Computed values

monoclinic HfO2 (P2_1/c), Mg substituting for Hf (Mg_{Hf}), total magnetic moment 1 μB for q = +1 and 0 μB for q = 0 by HISS (remark: the same atoms are lower as another defect; such barriers missed their lab check, and real ones can be far lower) → electron capture barrier E_b (classical, CCD, initial charge state q = +1) 2.35 eV